Computed values

- ScZrP (space group P4/nmm): MACE-MPA-0 (machine-learned potential) softest optical mode frequency at q = 0 (negative if unstable) 127.6 1/cm